{"formula": "Si0.5Ge0.5(100)-(2×1), with one H on each dimer atom", "case": "band of the bend of SiH bonded to three Ge (2 modes per cell) at the reacting site after the step Si-H* + Hf(NMe2)4 → Si-Hf(NMe2)3* + HNMe2, 1.2 nm² cell", "xc": "r2SCAN+rVV10", "remark": "not checked against measurements; one random arrangement of the alloy; the product may have lower forms", "infrared intensity (per cell, field normal to the surface) [km/mol]": 0.5}
{"formula": "Ni2Al3", "sg": "#164", "case": "hafnium diffusion via vacancies, substituting for Al, as a complex with a vacant Al site", "xc": "PBEsol on r2SCAN geometries", "remark": "the same calculation in r2SCAN missed its lab check; an upper bound", "activation energy of diffusion at a fixed vacancy concentration [eV]": 0.41}